r²SCAN predicts that ZrLaS$_{3}$ (Pnma) has an electrons per atom (filled shells, La 5d) of 1.7, an electrons per atom (filled shells, La 4f) of 0.2, a band centre from the Fermi level (filled shells, La 4f) of -2.88 eV, an electrons per atom (filled shells, Zr 4d) of 2.8, an electrons per atom (filled shells, S 3p) of 4.6 and a band centre from the Fermi level (filled shells, S 3p) of -4.27 eV.

r²SCAN predicts that Sn$_{3}$AlCo$_{2}$Y$_{2}$ (Cm) has an electrons per atom (filled shells, Sn 5s) of 1.3, a band centre from the Fermi level (filled shells, Sn 5s) of -8.07 eV, an electrons per atom (filled shells, Sn 5p) of 2.8 and a band centre from the Fermi level (filled shells, Sn 5p) of -3.45 eV.

r²SCAN predicts that RhCo$_{2}$ (C2/m) has an electrons per atom (filled shells, Co 3d) of 7.7, a band centre from the Fermi level (filled shells, Co 3d) of -3.15 eV, an electrons per atom (filled shells, Rh 4d) of 8.3 and a band centre from the Fermi level (filled shells, Rh 4d) of -2.95 eV.

r²SCAN gives BiPtTi$_{6}$ (Pm$\bar{3}$) an electrons per atom (filled shells, Bi 6p) of 3.8 and a band centre from the Fermi level (filled shells, Bi 6p) of -4.11 eV.

r²SCAN gives NaBiSe$_{2}$O$_{8}$ (C2/m) an electrons per atom (filled shells, O 2p) of 4.9 and a band centre from the valence band top (filled shells, O 2p) of -2.51 eV.

r²SCAN gives Ta$_{3}$S$_{2}$ (Aem2) an electrons per atom (filled shells, Ta 5d) of 3.9, a band centre from the Fermi level (filled shells, Ta 5d) of -2.69 eV, an electrons per atom (filled shells, S 3p) of 4.4 and a band centre from the Fermi level (filled shells, S 3p) of -4.72 eV.

r²SCAN gives Y5In2Ga2 (Cmce) an electrons per atom (filled shells, Y 4d) of 1.9, a band centre from the Fermi level (filled shells, Y 4d) of -1.65 eV, an electrons per atom (filled shells, In 5s) of 1.2, a band centre from the Fermi level (filled shells, In 5s) of -5.58 eV, an electrons per atom (filled shells, In 5p) of 2.4 and a band centre from the Fermi level (filled shells, In 5p) of -1.54 eV.

r²SCAN predicts that AlIrNiMn (F$\bar{4}$3m) has an electrons per atom (filled shells, Al 3p) of 2.5 and a band centre from the Fermi level (filled shells, Al 3p) of -4.39 eV.

r²SCAN predicts that GaFe$_{2}$La (Pmma) has an electrons per atom (filled shells, Ga 4s) of 1.3, a band centre from the Fermi level (filled shells, Ga 4s) of -6.50 eV, an electrons per atom (filled shells, Ga 4p) of 2.3 and a band centre from the Fermi level (filled shells, Ga 4p) of -2.20 eV.

r²SCAN predicts that AlGaPt (F$\bar{4}$3m) has an electrons per atom (filled shells, Al 3p) of 1.9 and a band centre from the Fermi level (filled shells, Al 3p) of -4.13 eV.

r²SCAN predicts that KCe(CO3)(PO4) (P21) has an electrons per atom (filled shells, K 3p) of 6.0, a band centre from the valence band top (filled shells, K 3p) of -11.20 eV, an electrons per atom (filled shells, Ce 5d) of 1.3, a band centre from the valence band top (filled shells, Ce 5d) of -3.75 eV, an electrons per atom (filled shells, Ce 4f) of 0.9 and a band centre from the valence band top (filled shells, Ce 4f) of -1.52 eV.

r²SCAN predicts that GaZn$_{3}$ (P2$_{1}$/m) has an electrons per atom (filled shells, Zn 3d) of 10, a band centre from the Fermi level (filled shells, Zn 3d) of -7.85 eV, an electrons per atom (filled shells, Ga 4s) of 1.5, a band centre from the Fermi level (filled shells, Ga 4s) of -6.48 eV, an electrons per atom (filled shells, Ga 4p) of 3.0 and a band centre from the Fermi level (filled shells, Ga 4p) of -3.91 eV.

r²SCAN gives beta-tin tetraborate an electrons per atom (filled shells, O 2p) of 4.9 and a band centre from the valence band top (filled shells, O 2p) of -5.00 eV.

r²SCAN gives GaAgYLa (F$\bar{4}$3m) an electrons per atom (filled shells, Ag 4d) of 9.7, a band centre from the Fermi level (filled shells, Ag 4d) of -5.20 eV, an electrons per atom (filled shells, Ga 4s) of 1.2, a band centre from the Fermi level (filled shells, Ga 4s) of -6.04 eV, an electrons per atom (filled shells, Ga 4p) of 2.5 and a band centre from the Fermi level (filled shells, Ga 4p) of -1.51 eV.

r2SCAN+rVV10 predicts that SrLa4Bi5 (Immm) has an electrons per atom (filled shells, La 5d) of 2.0, an electrons per atom (filled shells, La 4f) of 0.1, a band centre from the Fermi level (filled shells, La 4f) of -0.68 eV, an electrons per atom (filled shells, Bi 6s) of 1.7, a band centre from the Fermi level (filled shells, Bi 6s) of -9.74 eV and an electrons per atom (filled shells, Bi 6p) of 3.9.

r2SCAN+rVV10 predicts that C10H6Cd2Cl4CuN4O4 (C2/c) has an electrons per atom (filled shells, Cl 3p) of 5.7 and a band centre from the valence band top (filled shells, Cl 3p) of -2.03 eV.

r²SCAN predicts that In$_{9}$Ni$_{4}$Sc$_{11}$ (Cmmm) has an electrons per atom (filled shells, Sc 3d) of 1.9, a band centre from the Fermi level (filled shells, Sc 3d) of -1.79 eV, an electrons per atom (filled shells, Ni 3d) of 8.9, a band centre from the Fermi level (filled shells, Ni 3d) of -2.13 eV, an electrons per atom (filled shells, In 5s) of 1.2 and a band centre from the Fermi level (filled shells, In 5s) of -6.10 eV.

r²SCAN gives Ti3CrC2As2 (P3m1) an electrons per atom (filled shells, As 4s) of 1.6, a band centre from the Fermi level (filled shells, As 4s) of -11.41 eV, an electrons per atom (filled shells, As 4p) of 3.7 and a band centre from the Fermi level (filled shells, As 4p) of -3.55 eV.

r2SCAN+U predicts that MgMoF5 (C2/c) has an electrons per atom (filled shells, Mo 4d) of 3.8, a band centre from the valence band top (filled shells, Mo 4d) of -2.62 eV, an electrons per atom (filled shells, F 2p) of 5.7 and a band centre from the valence band top (filled shells, F 2p) of -4.53 eV.

r2SCAN+rVV10 predicts that C$_{8}$H$_{16}$N$_{2}$O$_{8}$S$_{2}$ (P2$_{1}$/c) has an electrons per atom (filled shells, C 2p) of 2.8, a band centre from the valence band top (filled shells, C 2p) of -4.55 eV, an electrons per atom (filled shells, H 1s) of 0.6, a band centre from the valence band top (filled shells, H 1s) of -5.07 eV, an electrons per atom (filled shells, O 2p) of 4.9 and a band centre from the valence band top (filled shells, O 2p) of -2.97 eV.

r²SCAN gives stibiotantalite (TaSbO$_{4}$) an electrons per atom (filled shells, Ta 5d) of 2.3, a band centre from the valence band top (filled shells, Ta 5d) of -4.05 eV, an electrons per atom (filled shells, Sb 5s) of 1.6, a band centre from the valence band top (filled shells, Sb 5s) of -5.83 eV, an electrons per atom (filled shells, Sb 5p) of 1.4 and a band centre from the valence band top (filled shells, Sb 5p) of -3.68 eV.

r2SCAN+U gives NiSbP$_{2}$O$_{8}$ (P2$_{1}$/m) an electrons per atom (filled shells, Ni 3d) of 8.2, a band centre from the valence band top (filled shells, Ni 3d) of -4.05 eV, an electrons per atom (filled shells, Sb 5s) of 1.4, a band centre from the valence band top (filled shells, Sb 5s) of -7.82 eV, an electrons per atom (filled shells, Sb 5p) of 1.2 and a band centre from the valence band top (filled shells, Sb 5p) of -7.01 eV.

r2SCAN+rVV10 predicts that NpNaRb$_{2}$S$_{4}$ (P2/m) has an electrons per atom (filled shells, Rb 4p) of 6.0, a band centre from the valence band top (filled shells, Rb 4p) of -10.72 eV, an electrons per atom (filled shells, Np 6d) of 2.5, an electrons per atom (filled shells, Np 5f) of 3.9, a band centre from the valence band top (filled shells, Np 5f) of -1.12 eV and an electrons per atom (filled shells, S 3p) of 4.7.

r2SCAN+rVV10 gives CrMnTe$_{3}$ (R$\bar{3}$) an electrons per atom (filled shells, Te 5p) of 4.5 and a band centre from the Fermi level (filled shells, Te 5p) of -2.91 eV.